HSE06 ΔSCF on r²SCAN+rVV10 geometries run on Si(100)-p(2×2) (clean, buckled dimers), surface Si atom (bonded to 3 Si, and to Hf of the adsorbate; 0.3 Å below the adsorbate-free surface's top heavy atom) beside the adsorbed product of the step Hf(NEtMe)4 → Hf(NEtMe)3* + NEtMe*, coverage 0.85 per nm² (remark: its lab check passed, but had no case like this; the product may have lower forms) finished: Si 2p3/2 binding energy (referenced to the vacuum level of the adsorbate-free surface, calibrated to one measured line) = 104.10 eV, Si 2p3/2 binding energy shift relative to the substrate peak = -0.19 eV
PBEsol ΔSCF on r²SCAN+rVV10 geometries run on dried amorphous SiO2 surface with strained, exposed Si and a free OH density of 1.4 nm⁻², surface Si atom (bonded to 4 O, and to O of the adsorbate; 1.5 Å below the adsorbate-free surface's top heavy atom) beside intact adsorbed BuOH, coverage 0.69 per nm² (remark: its lab check passed, but had no case like this; one small patch, and a learned potential made the glass; the surface is metastable, as it has a lower form) finished: Si 2p3/2 binding energy (referenced to the vacuum level of the adsorbate-free surface, calibrated to one measured line) = 109.23 eV, Si 2p3/2 binding energy shift relative to the substrate peak = 0.66 eV